{"compound": "Al₂InScN₄", "space_group": "P3m1", "system": "neutral V_{Al} center (site 1 of 4), simulation box of 48 atoms", "method": "DFT (PBEsol)", "net spin magnetisation per cell [μB]": 3, "maximum local spin moment [μB]": 0.386}
{"compound": "ScYNa₂Se₄", "space_group": "P2/m", "system": "neutral V_{Y} center, simulation box of 32 atoms", "method": "SCAN+rVV10", "net spin magnetisation per cell [μB]": 2.993, "maximum local spin moment [μB]": 0.341}